{"compound": "Li2 Mn1 Na1 O4", "space_group": "Pmn21, No. 31", "system": "neutral Mn vacancy", "method": "r2SCAN+U", "vacancy-induced change in total magnetic moment [μ_B]": -3}
{"compound": "Zr3SiO8", "space_group": "I-42m", "system": "interstitial C", "method": "r²SCAN", "volume occupied by a single inserted C atom [Å3]": 15.4, "M_tot(host cell + one C atom) − M_tot(host cell) [μ_B]": 0.00}
{"compound": "Sm3Ni3Sb4", "space_group": "I-43d", "method": "r²SCAN", "shear modulus μ [GPa]": 34, "Young's modulus [GPa]": 91}
{"compound": "(02-21) Ce2 Ni1 Rh3 surface", "space_group": "R-3m, No. 166", "method": "r²SCAN", "WF [eV]": 3.12}
{"compound": "Ge1 Nb2 O6", "space_group": "C2/c, No. 15", "method": "HSE06", "enthalpy of formation [eV/atom]": -2.39}
{"compound": "Ti3Co5B2", "space_group": "P4/mbm", "system": "(110) surface", "method": "r²SCAN", "WF [eV]": 3.75}
{"compound": "Ba1 O2 Zn1", "space_group": "P3121, No. 152", "system": "Ag interstitial", "method": "r²SCAN", "interstitial silver binding energy [eV]": -2.74, "volume occupied by a single inserted Ag atom [Å3]": 18.4, "M_tot(host cell + one Ag atom) − M_tot(host cell) [μ_B]": 0.00}
{"compound": "Pb2Cu4CdZnS8", "space_group": "P-42m", "method": "r²SCAN", "shear modulus μ [GPa]": 22, "Young's modulus [GPa]": 60}
{"compound": "Cu2ZnGeSeS3", "space_group": "Cm", "method": "r²SCAN", "atomic volume [Å3/atom]": 19.3}
{"compound": "PdSnSe3", "space_group": "C2/m", "system": "(401) surface", "method": "r2SCAN+rVV10", "surface energy σ [J m⁻²]": 0.20}
{"compound": "Sc32OsSb31", "space_group": "Im-3m", "method": "PBEsol", "mass density [g/cc]": 6.19, "E_hull (compound itself excluded from the hull) [meV per atom]": 328, "DOS at the Fermi level [per eV per atom]": 1.10}
{"compound": "B1 S4 Tb5", "space_group": "I4/m, No. 87", "method": "r2SCAN+rVV10", "remark": "4f moments left out", "net spin moment [μB per atom]": 0.00}
{"compound": "N1 Sc2 Ti1", "space_group": "Immm, No. 71", "method": "r²SCAN", "net spin moment [μB per atom]": 0.00}
{"compound": "In8 O28 Si7 Sn1", "space_group": "Cm, No. 8", "method": "B3LYP", "mass density [g/cc]": 5.03, "E_hull (compound itself excluded from the hull) [meV per atom]": 29}
{"compound": "Ga1 La2 Ni1", "space_group": "P21/m, No. 11", "method": "revTPSS", "atomic volume [Å3/atom]": 24.2}
{"compound": "Cu2CdSnSe2S2", "space_group": "C2", "system": "neutral Cu vacancy", "method": "r²SCAN", "vacancy-induced change in total magnetic moment [μ_B]": 0.00}
{"compound": "Ge8 Sb15 Se1 Zn8", "space_group": "C2, No. 5", "method": "HSEsol", "calculated band gap [eV]": 0.00}
{"compound": "Ba1 O3 Zn2", "space_group": "Immm, No. 71", "method": "HSE06", "calculated minimum direct band gap [eV]": 3.68, "mass density [g/cc]": 6.57, "E_hull (compound itself excluded from the hull) [meV per atom]": 44}
{"compound": "(001) Ag1 Ba1 Se3 Y1 surface", "space_group": "Cmcm, No. 63", "method": "r2SCAN+rVV10", "surface energy σ [J m⁻²]": 0.74}
{"compound": "Nb2 O6 Sr1", "space_group": "Pbam, No. 55", "method": "r²SCAN", "enthalpy of formation [eV/atom]": -3.11}
{"compound": "Ni8 Ta5", "space_group": "R-3m, No. 166", "method": "r²SCAN", "net spin moment [μB per atom]": 0.00}
{"compound": "Sc2MgHf", "space_group": "P-6m2", "method": "r²SCAN", "enthalpy of formation [eV/atom]": 0.03}
{"compound": "BiAuS2", "space_group": "P21/m", "method": "HSE06", "calculated minimum direct band gap [eV]": 1.82, "calculated Eg^SOC [eV]": 1.25}
{"compound": "Ag3 Mg5", "space_group": "P4/mmm, No. 123", "system": "He interstitial", "method": "r²SCAN", "M_tot(host cell + one He atom) − M_tot(host cell) [μ_B]": 0.00}
{"compound": "antifluorite Mg2Ge", "space_group": "Fm-3m, No. 225", "system": "N interstitial", "method": "r²SCAN", "volume occupied by a single inserted N atom [Å3]": 8.9, "M_tot(host cell + one N atom) − M_tot(host cell) [μ_B]": 0.00}
{"compound": "Nd2 S2 Te1", "space_group": "P-3m1, No. 164", "method": "HSE06", "remark": "4f levels left out", "calculated minimum direct band gap [eV]": 2.76, "calculated Eg^SOC [eV]": 2.27}
{"compound": "ZrFe3", "space_group": "P63/mmc", "method": "r²SCAN", "enthalpy of formation [eV/atom]": -0.13}
{"compound": "ordered Zr0.5Ti0.5N", "space_group": "R-3m, No. 166", "system": "copper dissolved at low concentration", "method": "r²SCAN", "ΔH_sol(Cu) [eV]": 0.93, "heat of solution of copper at its solubility limit [eV]": 0.93, "volume change per Cu solute atom [Å3]": -3.3, "ΔH_sol(saturation) − ΔH_sol(elemental reference) [eV]": 0.00}
{"compound": "(210) A15 Nb3Os surface", "method": "PBEsol", "surface energy σ [J m⁻²]": 2.94}
{"compound": "MoOsBe", "space_group": "Pnma", "method": "r²SCAN", "enthalpy of formation [eV/atom]": -0.15}
{"compound": "Y2Te2S", "space_group": "Fddd", "method": "r2SCAN+rVV10", "enthalpy of formation [eV/atom]": -1.91}
{"compound": "C1 Cu1 Li1 O3", "space_group": "Ibca, No. 73", "method": "r²SCAN", "mass density [g/cc]": 3.41, "E_hull (compound itself excluded from the hull) [meV per atom]": 57, "E_coh [eV/atom]": 5.04}